DFT results

Task: estimate the DFT-HSE06 result for a Ga_{Al}-Li_{Al} pair in w-AlN (charge -1, spin 1/2, about Cs symmetry, nucleus: N with 3 Al at 1.82 to 1.85 Å and 1 Li at 1.95 Å, 3.31 Å from the atom with the most spin, mean of 2 alike).
Answer: ¹⁴N principal hyperfine coupling constant (smallest in magnitude) 0.98 MHz, ¹⁴N principal hyperfine coupling constant (middle by magnitude) 0.98 MHz, ¹⁴N HFC tensor principal value of greatest magnitude 6.78 MHz and core contribution to A_iso(¹⁴N) -1.79 MHz

Q: What does harmonic transition-state theory on RPBE//rev-vdW-DF2 give for SiF3N(CH3)2* → SiF2N(CH3)2* + F* on the Ni/Si-terminated NiSi(010) surface (lattice parameters b < a < c)?
A: The log₁₀(k_−1/s⁻¹), reverse step, per site with θ = 1 for each reacting adsorbate, T = 300 °C is -1.4 and the log10 γ at 300 °C, γ = reaction probability per gas-surface collision is -17.2.

Task: estimate the harmonic transition-state theory on RPBE//rev-vdW-DF2 result for the reaction NiCp(NO)* → Ni(NO)* + (Cp)* on Ni-terminated δ-Ni2Si(100) (axes b < a < c) precovered with 2.9 N(CH3)2 per nm² (1.05 nm² cell) (remark: the layer rearranges into a higher form than its reference, and a lower one may exist; an adsorbate's ring lies on the surface, and has nearly left its metal; the barrier may be too high, as the path starts above the reactants' lowest state; a lower path, on which other bonds change too, may exist; may be too fast, as any rise to the separated fragments isn't counted).
Answer: log10(k_f/s⁻¹) at 200 °C -3.4, log10(k_f/s⁻¹) at 300 °C -0.4 and log10(k_f/s⁻¹) at 400 °C 1.7

Q: What does DFT-HSE06 give for an Al_{B}-N_{B} pair in h-BN (P63/mmc) (at the measured lattice, charge +1, spin 1/2, about C1 symmetry, nucleus: Al with 4 N at 1.74 to 2.04 Å, part of the defect, 2.75 Å from the atom with the most spin) (remark: the isotropic part lacks core polarization)?
A: The isotropic hyperfine parameter a for ²⁷Al is 11.1 MHz and the ²⁷Al anisotropic hyperfine constant b (A∥ = a + 2b) is 1.77 MHz.